[GGA-PBE] Nb₆AsP₅ (Cm, monoclinic), under uniaxial strain of +2% in the [001] direction, other dimensions fixed: E_strained − E_unstrained = 5.955 meV/atom, uniaxial normal stress (compression negative) = 6.020 GPa